DFT results

compound  space group  system  theory  m_e* [m_0]
In6TeS2Se3  Cm  sheet, 1 layer  rVV10  0.19